Calculated properties

At the GGA-PBEsol level, Mg diffusion in the Σ9 symmetric tilt grain boundary of fcc Cu with (221) boundary plane and [1-10] tilt axis (remark: the same calculation in r2SCAN missed its lab check) shows a relative energy of substitutional Mg, referenced to the most stable Mg state there of 0.00 eV, an energy difference between the substitutional Mg–vacancy pair on Cu sites and the most stable state of Mg there of 0.04 eV and a relative energy of the Mg interstitial or interstitialcy, referenced to the most stable Mg state there of 0.86 eV.